FeNiTe (space group P-3m1), sheet, 2 layers
functional: HSEsol
highest spin magnetic moment among all atomic sites: 3.182 Bohr magnetons

Ca2CdPSb (space group Cmc2_1, #36)
functional: PET-OMAD-S (machine-learned potential)
ΔHf: -0.88 eV/atom

RhNi5Cu6 (space group P2/m)
functional: DFT (PBEsol)
lowest optical phonon frequency at Γ (imaginary shown as negative): 98.49 cm^-1

CaZnIn5 (space group P4/mmm, #123)
functional: HISS
mean density of states in a window of roughly ±0.4 eV centred on EF: 0.348 states/eV per atom

IrNi (10-10) surface (space group R-3m, #166), 6.1 Å film
functional: vdW-DF
mean density of states in a window of roughly ±0.2 eV centred on EF: 1.720 states/eV per atom

HfFeNi4 (space group R3m)
functional: RPA@PBEsol
remark: doubtful: it includes the strain energy of another functional's geometry
ΔHf: -0.26 eV/atom

cobalt(II) fluorosulfate (space group P-3, #147)
functional: r2SCAN+rVV10
lattice parameter a: 4.942 angstrom
unit-cell parameter c: 6.659 angstrom

Co4PdAl5 (110) surface (space group P4/mmm, #123), 4.0 Å film
functional: BEEF-vdW
calculated bandgap: 0.00 eV